Computed values

* La3AuO6 (P2/m): r2SCAN density 7.599 g/cm³, mean distance to the nearest neighbour 2.185 Å, lattice constant a 3.988 Å, lattice constant b 5.750 Å, lattice constant c 6.976 Å, β of the conventional cell 104.2 °
* monoclinic Au6Ge5 (C2/m): PBEsol density 12.20 g/cm³, mean distance to the nearest neighbour 2.556 Å, lattice constant a 25.75 Å, lattice constant b 4.396 Å, lattice constant c 3.734 Å, β of the conventional cell 95.47 °
* monoclinic HgMgSe3TeZn2 (Cc): HSE06 density 5.572 g/cm³, mean distance to the nearest neighbour 2.531 Å, lattice constant a 11.89 Å, lattice constant b 8.499 Å, lattice constant c 8.494 Å, β of the conventional cell 90.32 °
* rhombohedral Cu2Ir2Pt3 (R3m): PBEsol density 18.82 g/cm³, mean distance to the nearest neighbour 2.620 Å, lattice constant a 2.718 Å, lattice constant c 45.39 Å, mean distance from the Ir site to its 12 nearest neighbours 2.707 Å
* tetragonal TeZn (P4/nmm): rVV10 density 5.681 g/cm³, mean distance to the nearest neighbour 2.750 Å, lattice constant a 4.333 Å, lattice constant c 6.008 Å, mean distance from the Zn site to its 8 nearest neighbours 2.907 Å [experiment: TeZn (F-43m): density = 5.72 g/cm³]
* rhombohedral AgCo3Ru (R3m): PBEsol density 10.35 g/cm³, mean distance to the nearest neighbour 2.471 Å, lattice constant a 2.602 Å, lattice constant c 31.67 Å, mean distance from the Ag site to its 12 nearest neighbours 2.704 Å
* triclinic Cl3CoIMn (P1): PBEsol (remark: not the ground state) density 3.233 g/cm³, mean distance to the nearest neighbour 2.302 Å, lattice constant a 5.759 Å, lattice constant b 5.982 Å, lattice constant c 6.471 Å, mean distance from the Mn site to its 4 nearest neighbours 2.431 Å
* cubic SZn (Pm-3m): r2SCAN density 5.052 g/cm³, mean distance to the nearest neighbour 2.750 Å, lattice constant a 3.176 Å, mean distance from the Zn site to its 8 nearest neighbours 2.750 Å [experiment: SZn (wurtzite, P63mc): density = 4 g/cm³]